DFT (LDA) gives NiMn (R3̄m, no. 166) ((0001) plane strained biaxially by -3%) an out-of-plane strain normal to (0001) of 1.702 %.